{"compound": "a-InGaO (In:Ga = 1:1)", "system": "In atom (bonded to 6 O at 2.12 to 2.55 Å), defect-free, quenched sample 1", "method": "HSE06 on r2SCAN geometries", "remark": "such values missed their lab check, which had only other elements; a learned potential made the glass", "indium-115 quadrupolar coupling C_Q [MHz]": -211}
{"compound": "Ta₂C", "space_group": "P-3m1, No. 164", "system": "H interstitial migration, no tunneling, in the slowest direction, along [001]", "method": "RPBE + harmonic transition-state theory on rescaled r2SCAN geometries and vibrations", "remark": "not checked against measurements", "log₁₀ D (D in m²/s) at 100 °C": -42.4, "log₁₀ D (D in m²/s) at 400 °C": -25.8, "log₁₀ D (D in m²/s) at 800 °C": -18.2, "diffusion activation energy Q (from the slope of the Arrhenius plot at 400 °C) [eV]": 2.75, "log₁₀[D₀/(m² s⁻¹)] at 400 °C": -5.2}
{"compound": "change from [CdF₂(H₂O)₄] (distorted octahedron, spin multiplicity 1) to [CdF₂(H₂O)₃] (trigonal bipyramid, spin multiplicity 1) in aqueous medium", "system": "balanced by liquid water", "method": "r2SCAN-D4/SMD//B3LYP-D4 with no outer waters", "remark": "not checked against measurements", "ΔG° at 25 °C [kJ/mol]": 1.8}
{"compound": "initially clean cubic TaN(100) after adsorption of 20.8 O atoms per nm²", "system": "0.77 nm² cell", "method": "r2SCAN+rVV10", "remark": "a rebuilt layer, which a real surface needn't reach; r2SCAN+rVV10's magnetism here may be an artefact; the slab may be too thin; the starting surface has a lower form", "back bonds broken per computational cell": 30}
{"compound": "Ru(C2H5)Cp(CO)2 adsorbed on Ru(0001) precovered with 1.3 (Cp) per nm²", "system": "1.59 nm² cell", "method": "rev-vdW-DF2", "remark": "this method missed its lab check on clean surfaces", "surface binding energy of the adsorbate, Eb (negative if bound) [eV]": -2.74, "ΔΔE_ads vs. clean surface (positive = weaker binding) [eV]": 0.07}
{"compound": "m-HfO₂", "system": "point defect Nb_Hf, charge -1, spin 1, about C1 symmetry, nucleus: Nb with 7 O at 2.11 to 2.28 Å, part of the defect and with the most spin", "method": "HSE", "remark": "transition-metal guests' couplings missed their lab check; much of the isotropic part may be the PAW potential's error; the PAW potential put a test molecule's isotropic part far off; the orbital term is left out, and may be large", "smallest-magnitude ⁹³Nb A-tensor eigenvalue [MHz]": -205, "principal component of A(⁹³Nb) with the second-largest absolute value [MHz]": -259, "largest-magnitude ⁹³Nb A-tensor eigenvalue [MHz]": -306, "core-polarisation (CP) term in the isotropic HFCC of niobium-93 [MHz]": -43.8}
{"compound": "ZnInGaO₄", "space_group": "R3m, No. 160", "system": "point defect Ca_Ga, ordered model, charge -1, no free-carrier scattering, averaged over directions", "method": "PBEsol (partly with r2SCAN force constants) + T-matrix and Boltzmann transport", "remark": "the same calculation in r2SCAN missed its lab check on dopants that give free carriers; the defect's scattering is probably a little low; the real, disordered material conducts heat much less well", "critical defect density nc for a 10% loss of lattice thermal conductivity (LTC) at 300 K [cm⁻³]": 9.6e+19}
{"compound": "Mo_3 on clean α-Al₂O₃(0001)", "system": "lowest form found, unreacted with the surface", "method": "r2SCAN+rVV10", "remark": "this method missed its lab check; the flat form isn't level", "energy gain per atom on clustering of isolated adatoms (positive if clustering is favourable) [eV]": 1.79, "E_(N−1) + E1 − EN (adsorbed clusters and isolated adatom) [eV]": 2.76, "energy per atom relative to the bulk metal [eV]": 2.91, "binding energy per atom relative to free atoms (positive = bound) [eV]": 3.07}
{"compound": "gas-phase dissociative electron attachment e⁻ + Mg(OH)(OtBu) → Mg(OtBu) + OH⁻", "method": "PBE0-D3(BJ)//ωB97X-D3(BJ)", "remark": "not checked against measurements", "thermochemical threshold at 0 K [eV]": 2.79}
{"compound": "Ir", "space_group": "Fm-3m, No. 225", "system": "exchange of a solute Ag atom with a neighboring Ir vacancy, 2.72 Å jump with fractional vector 0, 0.5, 0.5", "method": "GGA-PBEsol", "remark": "not checked against measurements", "migration energy Em [eV]": 1.15}
{"compound": "hydroxylated tetragonal SrTiO3(001), SrO-ended, with 3.3 OH that bridge two Sr and 3.3 lattice OH per nm²", "system": "etch step *Sr + *OH + HF(g) + H2O(g) → *Sr-F + H2O(g) + H2O(g) (HF turning OH into H2O, with H2O as the proton's relay, with its F going to Sr), 1.21 nm² cell", "method": "r2SCAN+rVV10", "remark": "not checked against measurements; a higher saddle may lie on the way; the saddle covers only a later part of the step; the saddle may be that of another motion; the surface is metastable, as it has a lower form", "energy barrier from the start of the reaction path [eV]": 0.04, "transition-state energy relative to the separated reactants [eV]": -2.46, "highest overall barrier between any state and a later state, with the desorption step counted [eV]": 1.73}
{"compound": "(0001)-oriented β-Si₃N₄ with 6.0 NH₂ and 6.0 NH surface species per nm²", "system": "band of the antisymmetric Si-N stretch of NH bonded to two Si (one mode per cell) at the reacting site after the step N-H* + SiMe3Cl → N-SiMe3* + HCl, 1.5 nm² cell", "method": "r2SCAN+rVV10", "remark": "the product may have lower forms", "average interatomic distance in the bonds that stretch [Å]": 1.718, "Cartesian IFC between the bonded atoms in the bond direction [eV/Å²]": 19.8, "proportion of the band due to the named motion [%]": 70}
{"compound": "aqueous-phase reaction between HF and SiCl₂(OH)₂ forming HCl and SiFCl(OH)₂", "system": "undissociated molecules at 1 mol/L in pure water, no explicit solvent", "method": "PBE0-D3(BJ)/SMD//B3LYP-D4", "remark": "checked against only a few measurements; the continuum hydrates HF too weakly", "free-energy change ΔG from reactants to products at 25 °C [kJ/mol]": -37.6}
{"compound": "O vacancy in the vicinity of the a-In₃GaZn₂O₈/a-Al₂O₃ interface", "system": "2.3 Å into the amorphous In3GaZn2O8 from interface 1, at a site bonded to 2 Ga + 1 Zn, Fermi level at the VBM of amorphous In3GaZn2O8, against O2 molecules", "method": "HISS", "remark": "one site in one model; not checked against measurements", "ΔEf, charge state 0 [eV]": 4.15}
{"compound": "Si-I", "system": "Hᵢ-Oᵢ associate, charge 0, spin 1/2, about Cs symmetry, nucleus: Si with 4 Si at 2.34 to 2.36 Å, 5.67 Å from the atom with the most spin", "method": "r2SCAN on HSE06 geometries", "remark": "this charge is never the stable one; probably depends on the cell's size", "spin density integrated over the atom's Voronoi cell [electrons]": 0.007}
{"compound": "rock salt Al₀.₇₅Sc₀.₂₅N whose anion sites are 6.25% O and whose cation sites are 2.08% vacant, the vacancies compensating the O", "system": "stress-free, one quasi-random Al35Sc12N45O3 cell", "method": "DFT-LDA", "remark": "not checked against measurements", "lattice constant a [Å]": 4.133}